| crystal | case | method | remark | shortest bond between an Si atom of the adsorbate and an Si atom of the surface [angstrom] | nearest surface Ru distance from adsorbate Si [angstrom] | nearest surface Ru distance from adsorbate H [angstrom] | max. Si-H bond length (adsorbate) [angstrom] | length of the Si–Si bond in the adsorbed state [angstrom] |
|---|---|---|---|---|---|---|---|---|
| Si2H6 on Ru/Si-terminated CsCl-type RuSi(110) precovered with 7.2 Cl atoms per square nanometre | periodic surface cell of 0.97 square nanometres | rev-vdW-DF2 | the surface itself rearranges; the layer rearranges into a higher form than its reference, and a lower one may exist | 2.42 | 2.49 | 1.68 | 1.79 | 2.60 |